Calculated properties

crystal	space group	functional	result
HfNiBC	P4/nmm	DFT (r2SCAN)	imaginary part of the dielectric constant due to interband transitions at 0.5 eV 21; imaginary part of the dielectric constant due to interband transitions at 0.75 eV 14; imaginary part of the dielectric constant due to interband transitions at 1 eV 21; imaginary part of the dielectric constant due to interband transitions at 1.25 eV 26; imaginary part of the dielectric constant due to interband transitions at 1.5 eV 24; imaginary part of the dielectric constant due to interband transitions at 2 eV 15
Ca2MgIr4Ga3	P-4m2	DFT (r2SCAN)	imaginary part of the dielectric constant due to interband transitions at 0.5 eV 70; imaginary part of the dielectric constant due to interband transitions at 0.75 eV 50; imaginary part of the dielectric constant due to interband transitions at 1 eV 35; imaginary part of the dielectric constant due to interband transitions at 1.25 eV 27; imaginary part of the dielectric constant due to interband transitions at 1.5 eV 24; imaginary part of the dielectric constant due to interband transitions at 2 eV 20
Cd2OSe	Pnma	DFT (r2SCAN)	imaginary part of the dielectric constant due to interband transitions at 3 eV 2.9; imaginary part of the dielectric constant due to interband transitions at 5 eV 5.9
Ba2Sn3Bi4	P-1	r2SCAN+rVV10	imaginary part of the dielectric constant due to interband transitions at 0.5 eV 80; imaginary part of the dielectric constant due to interband transitions at 0.75 eV 42; imaginary part of the dielectric constant due to interband transitions at 1 eV 25; imaginary part of the dielectric constant due to interband transitions at 1.25 eV 19; imaginary part of the dielectric constant due to interband transitions at 1.5 eV 18; imaginary part of the dielectric constant due to interband transitions at 2 eV 16
Au2ZnSn	Pmmn	DFT (r2SCAN)	imaginary part of the dielectric constant due to interband transitions at 3 eV 11; imaginary part of the dielectric constant due to interband transitions at 5 eV 4.2
CaYIn2	P4/mmm	DFT (r2SCAN)	imaginary part of the dielectric constant due to interband transitions at 0.5 eV 18; imaginary part of the dielectric constant due to interband transitions at 0.75 eV 23; imaginary part of the dielectric constant due to interband transitions at 1 eV 20; imaginary part of the dielectric constant due to interband transitions at 1.25 eV 23; imaginary part of the dielectric constant due to interband transitions at 1.5 eV 23; imaginary part of the dielectric constant due to interband transitions at 2 eV 26
Ni9InGe2	P4/mmm	DFT (r2SCAN)	imaginary part of the dielectric constant due to interband transitions at 0.5 eV 45; imaginary part of the dielectric constant due to interband transitions at 0.75 eV 74; imaginary part of the dielectric constant due to interband transitions at 1 eV 78; imaginary part of the dielectric constant due to interband transitions at 1.25 eV 67; imaginary part of the dielectric constant due to interband transitions at 1.5 eV 47; imaginary part of the dielectric constant due to interband transitions at 2 eV 23
BaIrCuAl5	Imm2	DFT (r2SCAN)	imaginary part of the dielectric constant due to interband transitions at 0.5 eV 51; imaginary part of the dielectric constant due to interband transitions at 0.75 eV 41; imaginary part of the dielectric constant due to interband transitions at 1 eV 34; imaginary part of the dielectric constant due to interband transitions at 1.25 eV 35; imaginary part of the dielectric constant due to interband transitions at 1.5 eV 26; imaginary part of the dielectric constant due to interband transitions at 2 eV 18
CaY2Ag	P4mm	DFT (r2SCAN)	imaginary part of the dielectric constant due to interband transitions at 0.5 eV 49; imaginary part of the dielectric constant due to interband transitions at 0.75 eV 43; imaginary part of the dielectric constant due to interband transitions at 1 eV 29; imaginary part of the dielectric constant due to interband transitions at 1.25 eV 24; imaginary part of the dielectric constant due to interband transitions at 1.5 eV 18; imaginary part of the dielectric constant due to interband transitions at 2 eV 13
CaLa4P5	Immm	r2SCAN+rVV10	imaginary part of the dielectric constant due to interband transitions at 3 eV 5.4; imaginary part of the dielectric constant due to interband transitions at 5 eV 6.9
Sc5HfCu6	Cmmm	DFT (r2SCAN)	imaginary part of the dielectric constant due to interband transitions at 0.5 eV 86; imaginary part of the dielectric constant due to interband transitions at 0.75 eV 45; imaginary part of the dielectric constant due to interband transitions at 1 eV 17; imaginary part of the dielectric constant due to interband transitions at 1.25 eV 10; imaginary part of the dielectric constant due to interband transitions at 1.5 eV 8.5; imaginary part of the dielectric constant due to interband transitions at 2 eV 7.8
Ru3S8	R-3	DFT (r2SCAN)	imaginary part of the dielectric constant due to interband transitions at 3 eV 15; imaginary part of the dielectric constant due to interband transitions at 5 eV 9.9
Ba4SrGa5Sn	P-6m2	DFT (r2SCAN)	imaginary part of the dielectric constant due to interband transitions at 3 eV 15; imaginary part of the dielectric constant due to interband transitions at 5 eV 4.5
Hf2Co3Ru	R-3m	DFT (r2SCAN)	imaginary part of the dielectric constant due to interband transitions at 3 eV 17; imaginary part of the dielectric constant due to interband transitions at 5 eV 8.4
Ti2RhIr5	Pbam	DFT (r2SCAN)	imaginary part of the dielectric constant due to interband transitions at 3 eV 38; imaginary part of the dielectric constant due to interband transitions at 5 eV 7.5
HfNi2As	P6_3/mmc	DFT (r2SCAN)	imaginary part of the dielectric constant due to interband transitions at 0.5 eV 9.4; imaginary part of the dielectric constant due to interband transitions at 0.75 eV 21; imaginary part of the dielectric constant due to interband transitions at 1 eV 26; imaginary part of the dielectric constant due to interband transitions at 1.25 eV 19; imaginary part of the dielectric constant due to interband transitions at 1.5 eV 14; imaginary part of the dielectric constant due to interband transitions at 2 eV 17